Calculated properties

Crystal & Case & Theory & Remark & Quadrupole coupling C_Q of ¹⁷O [MHz] \\
\hline
a-InGaZnO$_4$ cooled at a rate of 3 × 10¹² K/s & O atom (bonded to 1 In, 1 Ga and 1 Zn; 2.85 Å from the defect) at an O vacancy (charge +2; the missing O was bonded to 1 In, 1 Ga and 2 Zn; nearest metals Ga at 1.9 Å, In at 2.1 Å, Zn at 2.5 Å, Zn at 2.5 Å and In at 3.7 Å) & HSE06 on r2SCAN geometries & such values missed their lab check; a learned potential made the glass & 5.18 \\